Calculated properties

When an F atom (bonded to Ti of the surface) of reacted SiMe3F (split into C3H9Si (on Si and Ti) and F (on Ti)) on clean C54 TiSi2(001) surface (θ = 0.64 nm⁻²) is calculated with PBEsol ΔSCF on r²SCAN+rVV10 geometries (remark: its lab check passed, but had no case like this; the thin slab distorts; the surface is metastable, as it has a lower form; other products may be lower), the binding energy of the F 1s photoemission line (zero at the Fermi level, calibrated using one measured line) is 683.88 eV. We ran BEEF-vdW on rev-vdW-DF2 geometries on an ordered monolayer of the phosphonic acid C6H7O3P (R-PO(OH)2 → RPO3* + H2, R = phenyl) on bare Ta(110) (5.21 molecules per nm², 2 per cell) (remark: not checked against measurements) and found that its monolayer formation energy per molecule from the uncoated substrate and the vapor (negative values favorable) is -3.19 eV and its work function Φ of the uncoated substrate is 5.01 eV. We ran HSE06 on r²SCAN+rVV10 geometries on anatase TiO2 with 4 Sb for Ti and 1 Ti vacancy in 16 formula units (lowest arrangement found, stress-free, space group P1) (remark: not checked against measurements) and found that its calculated bandgap is 4.16 eV. When ZrO2:Sn (6.25 cat%) in the monoclinic P21/c phase (in-plane cell vectors of the polar phase's (001) plane scaled by +2% biaxial strain, own orientation of lowest energy, one special quasi-random Zr30Sn2O64 cell) is calculated with DFT-PBEsol (remark: not checked against measurements), the smallest pseudocubic lattice constant is 5.143 Å, the median of the three pseudocubic lattice parameters is 5.149 Å and the longest edge of the pseudocubic cell is 5.368 Å. When Sc at the Ga position neighboring a Ga vacancy defect in hexagonal gallium mononitride (charge -2, spin 1/2, about C1 symmetry, nucleus: Sc with 4 N at 1.94 to 2.17 Å, part of the defect, 4.59 Å from the atom with the most spin) is calculated with DFT-HSE06 (remark: transition-metal guests' couplings missed their lab check), the ⁴⁵Sc isotropic hfc constant is -0.33 MHz and the (A∥ − a_iso)/2 for the ⁴⁵Sc nucleus is -0.28 MHz. We ran DFT-HSE06 on Hg on Al's site in wurtzite AlN (space group P63mc) (charge 0, spin 1/2, about C3v symmetry, nucleus: Hg with 4 N at 2.16 to 2.27 Å, part of the defect, 2.27 Å from the atom with the most spin) (remark: the isotropic part lacks core polarization) and found that its principal ¹⁹⁹Hg hyperfine coupling smallest in magnitude is -1056 MHz, its intermediate-magnitude principal value of the ¹⁹⁹Hg hyperfine tensor is -1452 MHz and its Hg-199 hyperfine principal value with the largest modulus is -1452 MHz. We ran optB88-vdW//rev-vdW-DF2 on splitting of chemisorbed NiCl2 into adsorbed NiCl and a chlorine adatom on Al-terminated Ni2Al3(10-11) (remark: this method puts whole depositions too far uphill) and found that its ΔrE for separately adsorbed species is -0.26 eV. When vacancy-assisted Ta migration in niobium nitride (Nb4N3) (space group I4/mmm) (Nb-substitutional, in a pair with V_Nb, rich limits at Δμi = 0 or zero vacancy formation energy, whichever is reached first, without other compounds) is calculated with optB86b-vdW on r²SCAN geometries (remark: the same calculation in r2SCAN missed its lab check; diffusion in real samples may be far faster), the activation energy of diffusion with equilibrium vacancies, Nb-rich is 5.35 eV and the activation energy of diffusion with equilibrium vacancies, N-rich is 3.34 eV. When gaseous HfCl2(NMe2)2 (name: dichlorobis(dimethylamido)hafnium) is calculated with binary-encounter-Bethe (BEB) theory on G0W0 levels//ωB97X-D3(BJ) (remark: not checked against measurements), the total EI cross section (10 eV) is 0.304 Å², the total EI cross section (12 eV) is 1.15 Å², the total EI cross section (15 eV) is 4.41 Å², the total EI cross section (20 eV) is 10.8 Å², the total EI cross section (30 eV) is 19.8 Å² and the total EI cross section (50 eV) is 26.9 Å². We ran HSE06 on r²SCAN geometries on a Zn atom (neighbours O at 1.94, 1.98 and 2.03 Å; H at 1.64 Å; nearest metal Zn at 2.87 Å; 1.64 Å from the defect) at an O vacancy holding one H (charge +1; as H on metal; the missing O was bonded to 1 In and 2 Zn; nearest metals Zn at 1.9 Å, Zn at 2.0 Å, In at 2.3 Å, Zn at 2.8 Å and Zn at 3.1 Å) in amorphous phase of In-Ga-Zn-O with 5:1:6 cation stoichiometry (remark: such values missed their lab check; a learned potential made the glass; includes a lasting rearrangement of the glass) and found that its C_Q(⁶⁷Zn) is 10.7 MHz and its asymmetry parameter η of the electric field gradient tensor is 0.87. We ran LAK on r²SCAN geometries on an O atom (bonded to 2 In and 1 Ga at 1.90 to 2.19 Å) in amorphous oxide of In and Ga in the atomic ratio 3:1 (defect-free quenched configuration #6) (remark: such values missed their lab check; a learned potential made the glass) and found that its ¹⁷O NMR quadrupolar coupling parameter C_Q is 4.56 MHz. When the reaction RhCp(CO)2* → Rh(cyclo[CCHCHCHCH])(CO)2* + H* on Rh(100) is calculated with rev-vdW-DF2 (remark: this method missed its lab check), the ETS relative to the gas-phase reactant is -3.62 eV. We ran DFT-r2SCAN on the recoil ejection of GeH from the surface of Ge(100)-(2×1) in the aligned arrangement of SH and H, one of each per dimer, the SH all on the same side of the row (outward momentum normal to the surface imparted to the entire GeH moiety, attached via 3 Ge–Ge bonds with its Ge lying 2.34 Å beneath the topmost atom, 1.28 nm² simulation cell, 0 K) and found that its average Ge-Ge bond length to the surface before the kick is 2.47 Å, its Ge-H interatomic distance within the group, before the kick is 1.54 Å and its total Bader charge of the group before recoil is 0.05 e. When the entrance-channel complex of the gas-phase Hf(CH3O)4 + Br → Hf(CH3O)3(HCHO) + HBr abstraction (spin-1/2 state) is calculated with ωB97M-V//ωB97X-D3(BJ) (remark: not checked against measurements), the enthalpy relative to the separated reactants at 298 K is -24.0 kJ/mol. When the reaction Pt(CH3)3(Cp)* → Pt(CH3)3* + (Cp)* on Si-terminated PtSi(011) (axes b < a < c) precovered with 2.5 H per nm² (surface cell area 1.58 nm²) is calculated with RPBE//rev-vdW-DF2 (remark: the path may rise further; only an estimate, as no saddle converged; the reactant is unbound in this method, so this means little), the transition-state energy relative to the adsorbed reactant is 0.41 eV. We ran DD-PBE0 on HSE06 geometries on Os at the Sn position in rutile tin(IV) oxide (space group P4_2/mnm) (charge +1, spin 3/2, about D2h symmetry, nucleus: Os with 6 O at 1.96 to 1.98 Å, part of the defect and with the most spin) (remark: transition-metal guests' couplings missed their lab check; much of the isotropic part may be the PAW potential's error; the PAW potential made test molecules' isotropic parts too large; the orbital term is left out, and may be large; the isotropic part lacks core polarization) and found that its ¹⁸⁹Os isotropic hyperfine coupling constant is -329 MHz.